Simulation summary

Q: What does r2SCAN+rVV10 give for a neutral As atom on N's site in H-covered AlN(0001)-2×2 with N adatoms (1.00 nm² cell) (remark: includes a rearrangement of the surface)?
A: The mean length of the As atom's bonds to the host (in an adatom's place) is 2.52 Å, the mean length of the As atom's bonds to the host (in the second atomic layer) is 2.43 Å and the mean length of the As atom's bonds to the host (in the fourth atomic layer) is 2.42 Å.

Task: estimate the r2SCAN+rVV10 result for a neutral As atom on N's site in H-terminated GaN(000$\bar{1}$) (three-quarters of the surface atoms H-terminated, A = 1.05 nm² per cell).
Answer: mean length of the As atom's bonds to the host (in the top atomic layer (a covered site)) 2.35 Å, mean length of the As atom's bonds to the host (in the top atomic layer (a threefold site)) 2.37 Å, mean length of the As atom's bonds to the host (in the third atomic layer) 2.29 Å and mean length of the As atom's bonds to the host (in the fifth atomic layer) 2.26 Å